{"formula": "ZB gallium arsenide", "case": "N_As-V_Ga complex, charge -2, spin 1/2, about C1 symmetry, nucleus: As with 4 Ga at 2.45 to 2.50 Å, 7.71 Å from the atom with the most spin", "xc": "PBEsol on HSE06 geometries", "remark": "the isotropic part lacks core polarization; in a test radical the isotropic part was over 25% off the all-electron value", "Fermi contact hyperfine constant of ⁷⁵As [MHz]": 15.7, "⁷⁵As anisotropic HFCC (A∥ − A_iso)/2 [MHz]": 13.4}
{"formula": "Si0.5Ge0.5(100)-(2×1) slab whose dimer atoms each carry one H", "case": "C atom (in C5H13AlO; bonded to H, O and 2 C) of reacted AlMe2(OiPr) (inserted into a surface Ge-Si bond), coverage 0.82 per nm²", "xc": "HSE06 ΔSCF on r2SCAN+rVV10 geometries", "remark": "its lab check passed, but had no case like this; one random arrangement of the alloy; other products may be lower; less sure, as electrons probably drifted into a level that the hole pulls down", "binding energy Eb of the carbon 1s level with respect to the vacuum level of the surface without adsorbates (calibrated to one measured line) [eV]": 291.91}
{"formula": "low quartz (silica)", "case": "V_O-V_Si complex, charge -2", "xc": "r2SCAN", "remark": "such values missed their lab check", "initial-state chemical shift of the oxygen 1s binding energy, referenced to the perfect lattice, for the atom with the higher value of 2 distinct kinds lying 3.3 Å from the centre of the defect [eV]": -0.96, "initial-state O 1s core-level binding energy shift relative to the pristine crystal for an atom 3.5 Å from the defect center [eV]": -4.85, "initial-state O 1s core-level binding energy shift relative to the pristine crystal for an atom 3.9 Å from the defect center [eV]": -2.37, "initial-state O 1s core-level binding energy shift relative to the pristine crystal for an atom 4.7 Å from the defect center [eV]": -2.10, "initial-state O 1s core-level binding energy shift relative to the pristine crystal for an atom 4.8 Å from the defect center [eV]": -1.97, "initial-state O 1s core-level binding energy shift relative to the pristine crystal for an atom 5.6 Å from the defect center [eV]": -2.11}
{"formula": "CH2 adsorbed on Al/Co-terminated CoAl(110)", "xc": "rev-vdW-DF2", "remark": "this method missed its lab check", "formation energy relative to CH4(g) and H2(g) [eV]": 0.79}